LaPtAuSi2 in P4/nmm, (100) face, 6.5 Å thick film by AM05 => work function Φ 3.79 eV
TiNb2 in Cmcm, (001) face, 4.7 Å thick film by DFT-r2SCAN => work function Φ 4.53 eV
Zr4PtCu in I422, (100) face, 13.3 Å thick film by optPBE-vdW => work function Φ 3.48 eV
Ta6Fe7 μ phase, (10-11) face, 12.3 Å thick film by DFT-PBEsol => work function Φ 4.29 eV
Hf4MoPd in P4/mmm, (101) surface, 9.4 Å film by rMS-RPBEl => work function Φ 3.22 eV
LaIr2Al2 in P4/nmm, (100) face, 8.5 Å thick film by DFT-PBEsol => work function Φ 4.05 eV
Cd5HgO6 in C2/m, (010) face, 10.0 Å thick film by DFT-r2SCAN => work function Φ 4.87 eV
TaSn2SSe5 in Cm, two-dimensional (2D) nanosheet, layer count 1 by r²SCAN+D3(BJ) (remark: doubtful) => work function Φ 5.34 eV
TiMoSe4 in Cm, two-dimensional (2D) nanosheet, 4-layer by HSE06+D3(BJ) => work function Φ 5.95 eV
Ti5Ru6As, (001)-oriented film, approximately 13 Å thick, indexed in the ordered unit cell, with Mn on the outermost Ti sites by DFT-PBEsol => work function Φ 4.59 eV
Ti3Cu4Ge2 in P-62m, (10-10) face, 21.2 Å thick film by DFT-r2SCAN => work function Φ 3.69 eV
BaAs3 in P21/c, (110) face, 9.9 Å thick film by TASK => work function Φ 3.11 eV
Te in P3121, (0001) face, 9.9 Å thick film by DFT-HSE06 => work function Φ 4.74 eV; vs experiment: Te (P3121): work function = 4.8 eV (photoelectric)
Mg3HfPd4 in P4/mmm, (110) face, 4.6 Å thick film by WC => work function Φ 3.69 eV
Zr2PtGe2 in C2/m, (001) surface, 17.4 Å film by vdW-DF-cx => work function Φ 3.48 eV
RhCu4Zn5 in P4/mmm, (101) face, 11.6 Å thick film by DFT-HSE06 => work function Φ 4.20 eV
Hf2Co2Au in P4/mbm, (100) face, 3.5 Å thick film by DFT-HSE06 => work function Φ 4.16 eV
Y2CuSe in Cmcm, (100) face, 3.9 Å thick film by r²SCAN+D3(BJ) => work function Φ 2.81 eV
YCuP, (11-20)-oriented film, approximately 8 Å thick, indexed in the ordered unit cell, with Au on the outermost Cu sites by DFT-HSE06 => work function Φ 4.50 eV
V2RhPd2 in I4/mmm, (001) surface, 9.4 Å film by vdW-DF-cx => work function Φ 4.41 eV
MoSi2-type Au2Al in I4/mmm, (100) face, 6.7 Å thick film by HISS => work function Φ 4.33 eV
Sc3Co2Pd in P4/mmm, (110) face, 8.9 Å thick film by BEEF-vdW (remark: doubtful) => work function Φ 4.02 eV
FeNi5 in Cmmm, (010) face, 5.2 Å thick film by DFT-HSE06 (remark: doubtful) => work function Φ 4.16 eV
MgIrZn, (110)-oriented film, roughly 9 angstroms thick by HISS+SOC => work function Φ 4.37 eV